Calculated properties

Q: What does hybrid DFT (HSE06) give for Ge on Al's site next to La on Al's site in α-Al2O3 (R-3c) (charge +2, spin 1/2, about C1 symmetry, nucleus: O with 4 Al at 1.86 to 1.98 Å, 2.57 Å from the atom with the most spin)?
A: The smallest-magnitude principal value of the ¹⁷O hyperfine tensor is 1.42 MHz, the oxygen-17 hyperfine interaction tensor eigenvalue with the middle absolute value is 1.45 MHz, the largest-magnitude principal value of the ¹⁷O hyperfine tensor is -14.1 MHz and the core correction A1c to the ¹⁷O Fermi-contact hyperfine coupling is 4.09 MHz.

Task: estimate the hybrid DFT (HSE06) result for the (Sn_Hf + Sn_Hf) complex in monoclinic hafnium oxide (charge -1, spin 1/2, about C1 symmetry, nucleus: O with 2 Sn at 2.05 to 2.43 Å and 2 Hf at 2.16 to 2.22 Å, 2.43 Å from the atom with the most spin) (remark: this charge is never the stable one).
Answer: smallest-magnitude principal value of the ¹⁷O hyperfine tensor -73.6 MHz, oxygen-17 hyperfine interaction tensor eigenvalue with the middle absolute value -74.4 MHz, largest-magnitude principal value of the ¹⁷O hyperfine tensor -89.8 MHz and core correction A1c to the ¹⁷O Fermi-contact hyperfine coupling 2.62 MHz

Q: What does hybrid DFT (HSE06) give for the (Y_Zr + La_Hf) complex in ordered Hf0.5Zr0.5O2 (No. 7) (polar orthorhombic phase, Hf and Zr in alternate (001) planes, charge -1, spin 1/2, about C1 symmetry, nucleus: O with 2 Hf at 2.05 to 2.12 Å and 1 Zr at 2.17 Å, 2.71 Å from the atom with the most spin) (remark: this charge is never the stable one; the defect's images may have set the spin's place)?
A: The smallest-magnitude principal value of the ¹⁷O hyperfine tensor is 0.50 MHz, the oxygen-17 hyperfine interaction tensor eigenvalue with the middle absolute value is 0.66 MHz, the largest-magnitude principal value of the ¹⁷O hyperfine tensor is -16.9 MHz and the core correction A1c to the ¹⁷O Fermi-contact hyperfine coupling is 4.83 MHz.

Q: What does hybrid DFT (HSE06) give for S on O's site in β-Ga2O3 (C2/m) (charge +3, spin 1/2, on the O site with 3 Ga at a mean 1.91 Å, about C1 symmetry, nucleus: O with 1 S at 1.58 Å and 1 Ga at 2.02 Å, 1.58 Å from the atom with the most spin) (remark: this charge is never the stable one)?
A: The smallest-magnitude principal value of the ¹⁷O hyperfine tensor is 11.3 MHz, the oxygen-17 hyperfine interaction tensor eigenvalue with the middle absolute value is 12.4 MHz, the largest-magnitude principal value of the ¹⁷O hyperfine tensor is -81.2 MHz and the core correction A1c to the ¹⁷O Fermi-contact hyperfine coupling is 25.9 MHz.